Computed values

r2SCAN predicts that Ge migration by the interstitial mechanism in rhombohedral LaAlO3 [R-3c] (path: the lowest for long-range travel along one line, charge +4) (remark: rough, as the host's stress is far from linear; a rival form or path lies close; not checked against measurements) has a migration energy E_m at ΔV/V_0 = -1.5% (hydrostatic) of 1.536 eV, a migration energy E_m at ΔV/V_0 = +1.5% (hydrostatic) of 1.340 eV and a migration energy at +2% biaxial strain in the (001) plane of 1.251 eV.
PBEsol gives Ni migration by the vacancy mechanism in rock-salt ZrN [Fm-3m] (path: the lowest for long-range travel, on Zr's site, paired with a vacancy of Zr) (remark: a rival form or path lies close; not checked against measurements) a migration energy E_m at ΔV/V_0 = -1.5% (hydrostatic) of 2.844 eV, a migration energy E_m at ΔV/V_0 = +1.5% (hydrostatic) of 2.591 eV, an activation energy for migration in the most favorable orientation, (001) biaxial strain of -2% of 2.898 eV, an activation energy for migration in the most favorable orientation, (001) biaxial strain of +2% of 2.472 eV, a migration energy at -1% strain under uniaxial stress along [100], most favorable orientation of 2.778 eV and a migration energy at +1% strain under uniaxial stress along [100], most favorable orientation of 2.653 eV.
r2SCAN gives interstitial K diffusion in zircon (ZrSiO4) (path: the lowest for long-range travel along one line, charge +1) (remark: not checked against measurements) a migration energy E_m at ΔV/V_0 = -1.5% (hydrostatic) of 0.063 eV, a migration energy E_m at ΔV/V_0 = +1.5% (hydrostatic) of 0.034 eV, a migration energy at -2% biaxial strain in the (001) plane of 0.090 eV, a migration energy at +2% biaxial strain in the (001) plane of 0.013 eV, a migration energy at -1% strain under uniaxial stress along [100], most favorable orientation of 0.054 eV and a migration energy at +1% strain under uniaxial stress along [100], most favorable orientation of 0.041 eV.